Calculated properties

| Crystal | Symmetry | Theory | Remark | Magnetic moment [μB per atom] |
|---|---|---|---|---|
| As1 La12 O28 Sb3 | C2/m | r2SCANh | - | 0.00 |
| N6 Ti4 Zr1 | C2/m | PBEsol | - | 0.00 |
| InPO4·H2O | P-1 | HSE06 | - | 0.00 |
| Ca2Sb2O7 | Imma | r2SCAN+rVV10 | - | 0.00 |
| F4 Te1 | P2_12_12_1 | r2SCAN+D4 | - | 0.00 |
| O29 V12 | C2/m | r2SCAN | the magnetic order is undecided | 0.05 |
| O3 Ru1 | P6_322 | r2SCAN | - | 0.00 |
| B2 Ga1 Lu1 O6 | R-3 | r2SCAN | - | 0.00 |
| Ni7 Pt1 Si8 | P-1 | PBEsol | - | 0.00 |
| Ca2 Fe7 O11 | C2/m | r2SCAN+rVV10 | - | 0.00 |
| Ca3 Co1 Mn1 O6 | C2/c | r2SCAN+U+rVV10 | - | 0.00 |
| Cd2Zn2TeSe3 | C2 | r2SCAN | - | 0.00 |
| As3 Ga3 In2 S3 | Pmm2 | HSE06 | - | 0.00 |
| As7 Bi8 Mo1 S24 | P1 | HSEsol | - | 0.00 |
| Cu1 Gd1 Mg2 | Cmcm | r2SCAN | the magnetic order is undecided | 0.00 |
| Nb1 Ni1 Os1 | P6_3/mmc | r2SCAN+rVV10 | - | 0.00 |
| Nb3 O10 Sr4 | I4/mmm | r2SCAN | - | 0.00 |
| Be2 Ge1 P4 Pb1 | I-4 | r2SCAN | - | 0.00 |
| Os1 Y2 | I4/mmm | r2SCAN+rVV10 | - | 0.00 |
| Ag8CdZn15Ga8S32 | I-4 | r2SCANh | - | 0.00 |
| C1 Ga16 Ge7 S8 | I-4 | r2SCANh | - | 0.00 |
| N3 Na1 Si2 | Cmc2_1 | r2SCAN+rVV10 | - | 0.00 |
| Ge1 Rh6 Ti5 | P2/m | revTPSS | - | 0.00 |
| K1 Nd1 O2 | R-3m | r2SCAN | 4f moments left out | 0.00 |
| Cu1 Nb4 O32 Sr23 | Cm | r2SCAN | the magnetic order is undecided | 0.02 |
| SrPd4Pb2 | I4/mcm | r2SCAN | - | 0.00 |
| Ca2 Cr1 O4 | Pna2_1 | r2SCAN+U | the magnetic order is undecided | 0.00 |
| Ca1 Co4 Cs1 P4 | P4/mmm | r2SCAN | the magnetic order is undecided | 0.16 |
| cubic spinel ZnV2O4 | - | r2SCAN | the magnetic order is undecided | 0.00 |
| Mg2 Ni1 Sc1 | Cmcm | r2SCAN | - | 0.00 |
| As1 Ge3 Te4 | Imm2 | r2SCAN+rVV10 | - | 0.00 |
| Sr11Lu24HgO48 | Imm2 | r2SCAN | - | 0.00 |